DFT results

compound	space group	case	theory	remark	E_vac − EF [eV]
Fe₂Ge	-	film with its surfaces parallel to the (101̄0) planes, about 11 Å thick, with Ni for the outermost Fe	HSE12s	doubtful	4.36
BaIrO₃(101̄0) surface	P6₃mc	9.9 Å film	r2SCAN	-	2.92
Si₆VW₂(110) surface	I4/mmm	6.7 Å film	r²SCAN+SOC	-	4.26
CuScY(110) surface	I4mm	11.7 Å film	SOGGA	-	3.06
Cu₂FeRh(100) surface	I4̄m2	5.5 Å film	HSE06	doubtful	4.26
Ag₄Zr	-	film with its surfaces parallel to the (001) planes, about 14 Å thick ({110} on the underlying cubic axes)	PBEsol	-	3.61
CoGa₂Ir(110) surface	P4/mmm	6.3 Å film	HSE06	-	4.81
HfRhSi	-	(100) film, about 13 Å thick	PBEsol	-	3.21